Simulation summary

crystal & space group & system & method & remark & result \\
\hline
TiRuAl5 & P4/mmm & neutral Ru-on-Al antisite (11-fold site), 28-atom cell & r2SCAN+rVV10 & - & density of states within about 0.4 eV of the Fermi energy 0.443 states/eV per atom \\
CsBrF2 & P63/mmc & - & GGA-PBEsol & - & conduction-band effective mass 1.16 m_e \\
NiWO4 & P2/c & Bi substituting for Ni, 1 in 4 & r2SCAN meta-GGA & not the ground state & a 4.770 Å; unit cell dimension b 5.728 Å; unit-cell parameter c 5.033 Å; ⟨d$_{NN}$⟩ (dopant site, 6-fold coordination) 2.282 Å; per-atom volume change ΔV/V$_{0}$ 8.049 % \\
Y$_{3}$Rh$_{2}$Zn$_{3}$ & P$\bar{6}$2m & - & r2SCAN meta-GGA & - & density of states within about 0.4 eV of the Fermi energy 0.712 states/eV per atom \\
Tl$_{2}$ZnSiTe$_{4}$(100) surface & I$\bar{4}$2m & 4.2 Å slab & vdW-DF2 & - & ionisation energy 5.5 eV \\
zinc tetracyanoborate (ZnB2C8N8) & - & neutral Va_C center (site 2 of 2) in a sheet, 19 atoms per supercell & GGA-PBEsol & doubtful & electron affinity 5.9 eV \\
Ga$_{4}$As$_{3}$Sb & I$\bar{4}$2m & neutral arsenic vacancy (site 1 of 2), supercell of 32 atoms & DFT-LDA & - & calculated energy gap between occupied and unoccupied states 0.000 eV \\
Ga$_{3}$Bi & P4mm & indium-on-bismuth substitution, 1-in-8 replacement & PET-OMat-S (machine-learned potential) & doubtful: it relaxed to a cell whose proportions differ from the given one's by over 8% & substitutional energy -0.1 eV \\
Sr$_{2}$LaFe$_{3}$O$_{9}$ & P$\bar{3}$m1 & ruthenium-on-iron substitution (site 1 of 2), 1-in-9 replacement & r2SCAN meta-GGA & - & a 5.470 Å; unit-cell parameter c 6.696 Å; ⟨d$_{NN}$⟩ (dopant site, 6-fold coordination) 1.948 Å; per-atom volume change ΔV/V$_{0}$ 1.458 % \\
Sr$_{2}$NiPdSe$_{4}$ & C2/m & - & r2SCAN meta-GGA & - & average volume per atom 25 A^3/atom \\
W$_{3}$VS$_{6}$Se$_{2}$ & Imm2 & phosphorus-on-sulfur substitution (next to 3 W), 1-in-12 replacement & DFT-LDA & doubtful: it includes the strain energy of another functional's geometry & substitutional energy 2.1 eV \\
Au4Ag3Sn2 & C2/m & - & r2SCAN meta-GGA & - & average volume per atom 19 A^3/atom \\
Ca$_{2}$AgZn$_{2}$P$_{3}$ & P6$_{3}$/mmc & neutral silver vacancy, supercell of 48 atoms & SOGGA11-X & - & calculated largest energy gap near the Fermi level 1.055 eV; calculated energy gap between occupied and unoccupied states 0.000 eV \\
Co$_{2}$Ge$_{3}$(010) surface & C2/c & 7.4 Å slab & r2SCAN+rVV10 & - & work function 4.6 eV \\
CaPdPtGe$_{2}$(100) surface & P4/nmm & 4.3 Å slab & r2SCAN meta-GGA & doubtful & density of states within about 0.2 eV of the Fermi energy 0.431 states/eV per atom \\
In$_{3}$Ga$_{3}$SSe$_{5}$ & Cm & - & r2SCAN+D3(BJ) & - & formation energy per atom -0.7 eV atom⁻¹ \\